Crystal  Space group  Method  Crystallographic density Dx [g/cc]  E_coh per atom [eV/atom]  Electronic density of states at the Fermi level N(EF) [per eV per atom]
HfAuAl  Pnma  DFT-r2SCAN  12.39  5.05  0.42